Calculated properties

* gas-phase reaction SiCl(CH3)3 + HOSiH2OSiH2OH → Si(CH3)3(OSiH2OSiH2OH) + HCl, second reactant: a molecular model of a pair of neighbouring silanols; surface modeled: silica: ωB97X-D3(BJ) internuclear separation of the reacting Si–Cl bond in the first reactant 2.08 Å, Mayer bond order of the first reactant's reacting silicon–chlorine bond 1.09, q_Hirshfeld(Si) in the first reactant 0.39 e, d(H–O) of the reacting bond in the second reactant 0.97 Å, BO_Mayer(H–O) of the reacting bond in reactant 2 0.93
* reactant complex (RC) for the ligand-exchange reaction YCl₃ + Si₂H₆ → YHCl₂ + SiH₃SiH₂Cl in the gas phase, spin-zero state: ωB97X-D3(BJ) distance between the Si and Cl atoms that become bonded in the reaction 3.42 Å, Si-Cl Mayer bond order (bond formed by the reaction) 0.04
* metathesis reaction SiBr₄ + SiH₂Cl₂ → SiBr₃Cl + SiH₂BrCl in the gas phase: ωB97X-D3(BJ) d(Si–Cl) of the new bond in the first product 2.02 Å, Si-Cl Mayer BO (bond formed, product 1) 1.26, Hirshfeld charge of Si in the first product 0.28 e, d(Si–Br) of the new bond in the second product 2.20 Å, Mayer's bond order for the new silicon-bromine bond in the second-listed product 1.18, Hirshfeld charge at the Si center of the second product 0.33 e
* gaseous SiCl2BrI⁺, doublet, cation of: bromodichloroiodosilane: ωB97X-D3(BJ) central atom–ligand distance d(Si–Cl) 1.975 Å, Si–Br interatomic distance 2.198 Å, Si–I interatomic distance 2.469 Å, Br–Si–Cl valence angle 114 deg, Br–Si–I valence angle 83 deg, Cl–Si–Cl valence angle 116 deg